DFT results

With r²SCAN+rVV10, we obtain for Cu2S3Si (Imm2) (ε_biax = -2.25% in the (010) plane, all other strains zero) an E(ε) − E(0) of 12.39 meV per atom and a mean in-plane stress σ∥ (positive = tensile) of -5.384 GPa.
Calculations on Al2GaN3 (P-3m1) (-1% strain applied along the [11-20] axis) with DFT (LDA) yield an E(ε) − E(0) of 1.459 meV per atom and a uniaxial stress (tension positive) of -5.392 GPa.
Calculations on GeNiZr half-Heusler (ε_biax = +3% in the (001) plane, all other strains zero) with DFT (r2SCAN) yield an E(ε) − E(0) of 30.40 meV per atom and a mean in-plane stress σ∥ (positive = tensile) of 9.153 GPa.
Calculations on Hf2O6PbSr (Imm2) (-1% strain applied along the [001] axis) with MACE-MPA-0 (machine-learned potential) yield an E(ε) − E(0) of 0.971 meV per atom and a uniaxial stress (tension positive) of -2.215 GPa.
Calculations on GeSi2 (P-3m1) (+1% equibiaxial strain in (0001)) with Tersoff (force field) yield an E(ε) − E(0) of 2.627 meV per atom and a mean in-plane stress σ∥ (positive = tensile) of 1.995 GPa.
With DFT (r2SCAN), we obtain for arsenopyrite-type AsFeTe (uniaxial strain ∥ [010]: -3%, transverse dimensions constant) an E(ε) − E(0) of 15.74 meV per atom and a uniaxial stress (tension positive) of -9.778 GPa.
With DFT-PBEsol, we obtain for AlCaGa3O7 (P1) (+2% strain applied along the [010] axis) (remark: doubtful: the cell isn't fully relaxed) an E(ε) − E(0) of 1.208 meV per atom and a uniaxial stress (tension positive) of 1.457 GPa.
With PET-OMAD-S (machine-learned potential), we obtain for perovskite F3KZn (Pm-3m) (+3% equibiaxial strain in (001)) an E(ε) − E(0) of 9.869 meV per atom and a mean in-plane stress σ∥ (positive = tensile) of 3.706 GPa.
With PET-OMat-S (machine-learned potential), we obtain for fcc Cu (-1% strain applied along the [110] axis) an E(ε) − E(0) of 0.535 meV per atom and a uniaxial stress (tension positive) of -1.500 GPa.
With MACE-MPA-0+D3(BJ) (machine-learned potential), we obtain for CsIO6Ti (P312) (-1% equibiaxial strain in (0001)) an E(ε) − E(0) of 2.027 meV per atom and a mean in-plane stress σ∥ (positive = tensile) of -1.850 GPa.
Calculations on wurtzite ZnTe (P63mc) (+2.25% shear strain between [1-100] and [11-20]) with DFT (r2SCAN) yield an E(ε) − E(0) of 1.114 meV per atom and a shear stress τ of 0.553 GPa.
Calculations on beta-InSe (P63/mmc) (-1% strain applied along the [1-100] axis) with DFT (LDA) yield an E(ε) − E(0) of 0.644 meV per atom and a uniaxial stress (tension positive) of -0.615 GPa.
Calculations on Ca3Cd2Cu2As4 (P-3m1) (-2.25% biaxial strain in the (11-20) plane, other dimensions held) with PET-MAD-S 1.6+D3(BJ) (machine-learned potential) yield an E(ε) − E(0) of 9.791 meV per atom and a mean in-plane stress σ∥ (positive = tensile) of -3.494 GPa.
Calculations on Pd3Si2 (R-3m) (-2.4% equibiaxial strain in (0001)) with DFT (r2SCAN) (remark: doubtful) yield an E(ε) − E(0) of 13.15 meV per atom.
With DFT (r2SCAN), we obtain for A-type O3Y2 (uniaxial strain ∥ [1-100]: +2.25%, transverse dimensions constant) an E(ε) − E(0) of 5.162 meV per atom and a uniaxial stress (tension positive) of 5.598 GPa.
Calculations on Ag2As2BaCa (P-3m1) (ε_biax = +2% in the (11-20) plane, all other strains zero) with DFT-PBEsol yield an E(ε) − E(0) of 6.997 meV per atom and a mean in-plane stress σ∥ (positive = tensile) of 2.329 GPa.
With SevenNet-0 (machine-learned potential), we obtain for AlAs4GaInV (Pm) (+2.4% strain applied along the [100] axis) an E(ε) − E(0) of 2.474 meV per atom and a uniaxial stress (tension positive) of 1.307 GPa.
Calculations on wurtzite BeO (P63mc) (+1% biaxial strain in the (10-10) plane) with DFT-PBEsol yield an E(ε) − E(0) of 1.898 meV per atom and a mean in-plane stress σ∥ (positive = tensile) of 4.761 GPa.
Calculations on trigonal Se (P3121) (+1.12% shear strain between [0001] and [1-100]) with rev-vdW-DF2 yield an E(ε) − E(0) of 0.284 meV per atom and a shear stress τ of 0.321 GPa.
Calculations on IrPSb (P21/c) (ε_biax = +3% in the (001) plane, all other strains zero) with r²SCAN+SOC yield an E(ε) − E(0) of 40.14 meV per atom and a mean in-plane stress σ∥ (positive = tensile) of 10.60 GPa.
With DFT (LDA), we obtain for FeIn2RuSc2 (Amm2) (uniaxial strain ∥ [100]: +3.6%, transverse dimensions constant) an E(ε) − E(0) of 15.25 meV per atom and a uniaxial stress (tension positive) of 7.773 GPa.
Calculations on Li2S2ScSe2Tl (P1) (uniaxial strain ∥ [010]: -2.25%, transverse dimensions constant) with DFT-PBEsol yield an E(ε) − E(0) of 1.585 meV per atom and a uniaxial stress (tension positive) of -0.929 GPa.
With hybrid DFT (HSE06), we obtain for Au2BiIn2Sb (P-4m2) (+3% equibiaxial strain in (001)) (remark: doubtful) an E(ε) − E(0) of 12.02 meV per atom.
Calculations on In4As2PSb (I-4) (+2% biaxial strain in the (001) plane) with PBEsol+D3 yield an E(ε) − E(0) of 4.241 meV per atom and a mean in-plane stress σ∥ (positive = tensile) of 1.315 GPa.
With AM05, we obtain for alpha-GeTe (+1.5% shear, axes [0001] and [1-100]) an E(ε) − E(0) of 0.676 meV per atom and a shear stress τ of 0.555 GPa.
Calculations on moganite (O2Si) (+1.5% equibiaxial strain in (010)) with SCAN+rVV10 yield an E(ε) − E(0) of 1.153 meV per atom and a mean in-plane stress σ∥ (positive = tensile) of 1.351 GPa.
Calculations on BN (P-6m2) (+0.5% strain applied along the [0001] axis) with r²SCAN+rVV10 yield an E(ε) − E(0) of 0.025 meV per atom and a uniaxial stress (tension positive) of 0.183 GPa.
Calculations on AsCdP3Sn2Zn (P1) (ε_biax = +2% in the (001) plane, all other strains zero) with MACE-MPA-0 (machine-learned potential) yield an E(ε) − E(0) of 8.237 meV per atom and a mean in-plane stress σ∥ (positive = tensile) of 2.469 GPa.
Calculations on AgGa2LiTe4 (I-4) (+3.6% strain applied along the [110] axis) with r²SCAN+D4 yield an E(ε) − E(0) of 4.588 meV per atom and a uniaxial stress (tension positive) of 1.339 GPa.
Calculations on Al2CNOSc (R-3m) (+1.5% strain applied along the [11-20] axis) with SevenNet-l3i5+D3(BJ) (machine-learned potential) yield an E(ε) − E(0) of 2.122 meV per atom and a uniaxial stress (tension positive) of 4.100 GPa.
Calculations on Pb2S3Tl2 (C2/m) (-2% equibiaxial strain in (001)) with rVV10 yield an E(ε) − E(0) of 4.928 meV per atom and a mean in-plane stress σ∥ (positive = tensile) of -1.371 GPa.
With r²SCAN+D3(BJ), we obtain for CdI2-type S2Si (+1.5% equibiaxial strain in (0001)) an E(ε) − E(0) of 6.357 meV per atom and a mean in-plane stress σ∥ (positive = tensile) of 3.644 GPa.